| crystal | symmetry | system | functional | remark | result |
|---|---|---|---|---|---|
| Mg2NdSi2 | P4/mmm | - | PBEsol | - | total magnetic moment per atom 0.68 μB/atom |
| (110) KHS surface | #26 | 4.1 Å film | HSE06 | - | theoretical smallest direct gap 3.854 eV |
| (11-20) AuBa2N surface | #166 | 10.0 Å film | WC | - | ionisation energy 2.11 eV |
| LiN3 | R-3m | (11-20) surface, 8.1 Å film | GW (G₀W₀@r2SCAN) | doubtful | theoretical band gap 7.80 eV |
| PbAl2TiO6 | C2/c | (001) surface, 8.3 Å film | r2SCAN+rVV10 | - | surface energy per unit area 1.21 J m-2 |
| (11-20) Al4ZnAs4Se surface | #160 | 8.0 Å film | HSE06 | - | surface energy per unit area 0.71 J m-2 |
| Zn3Cd4SeTe6 | #160 | P_Te (site 3 of 6), 1 in 18 | r²SCAN | doubtful | theoretical maximum gap around the Fermi energy 0.824 eV |
| Al4OsFe | #26 | - | PBEsol+SOC | - | theoretical band gap 0.00 eV |